According to B2GP-PLYP-D3(BJ)//ωB97X-D3(BJ), the gas-phase dissociation TeMeCl → TeMe + Cl (remark: not checked against measurements) has a ΔE_diss(0 K) of 2.55 eV. At the LC-ωPBE-D3(BJ)/SMD//B3LYP-D4 with no outer waters level, the aqueous conversion of [Fe(C6H4O2)(H2O)4]⁺ (octahedral, sextet, ligand bound by 2 phenolic O) to [Fe(C6H4O2)(H2O)3]⁺ (trigonal bipyramidal, sextet, ligand bound by 2 phenolic O) (balanced by liquid water; ligand, in any protonation state: catecholate) (remark: not checked against measurements; a ligand is largely a radical, so the oxidation state is only formal) shows a standard ΔG at 25 °C of 4.2 kJ mol⁻¹.